Calculated properties

With r2SCAN+D3(BJ), we obtain for neutral antisite Ti on the La sublattice (site 2 of 3) in La₃Ti₄O₁₂ [Amm2] (vs. pure elements, 38 atoms/cell) an E_f of 4.34 eV.